Calculated properties

According to GFN1-xTB (tight binding), Al6GaPAs6 in #44 has a lowest ω_opt(Γ) (< 0 if imaginary) of 44.09 1/cm.
According to WC, Sn2CuPd in #58 has a lowest ω_opt(Γ) (< 0 if imaginary) of 45.43 1/cm.
According to Stillinger-Weber (force field), wurtzite ZnS has a lowest ω_opt(Γ) (< 0 if imaginary) of 84.93 1/cm.
At the PBE level, NbLiO3 in #160 shows a lowest ω_opt(Γ) (< 0 if imaginary) of 153.4 1/cm and an ε_∞ (isotropic average) of 4.765. In the lab, NbLiO3 (R3c) shows an electronic permittivity of 4.5 (single crystal, at 1060 nm, square of refractive index at 1.06 um).
At the PET-OMat-S (machine-learned potential) level, B8 AlP (+1% biaxial strain in the (0001) plane, other dimensions held) shows a lowest ω_opt(Γ) (< 0 if imaginary) of 147.9 1/cm.
According to PET-MAD-S 1.6 (machine-learned potential), HfZnP2 in #160 (at 2 GPa) has a lowest ω_opt(Γ) (< 0 if imaginary) of 46.30 1/cm.
At the PBE level, KYS2 in R-3m shows a lowest ω_opt(Γ) (< 0 if imaginary) of 99.39 1/cm, an ε_∞ (isotropic average) of 4.783, a zero-frequency electronic refractive index (directional average) of 2.187 and a birefringence Δn (n_e − n_o) of -0.284.
At the MACE-MPA-0 (machine-learned potential) level, ordered Sn0.125Si0.375Ge0.5 in #215 (-1% biaxial strain in the (001) plane) shows a lowest ω_opt(Γ) (< 0 if imaginary) of 79.18 1/cm.